crystal; space group; theory; energy of formation [eV per atom]
TiCuAl; F4̄3m, #216; SevenNet-0 (machine-learned potential); -0.19
WMoC; I4̄m2, #119; SevenNet-l3i5 (machine-learned potential); -0.05
K₂MgCl₄; I4/mmm, #139; optB88-vdW; -2.43
AgHF₂; R3̄m, #166; DFT-PBEsol; -1.27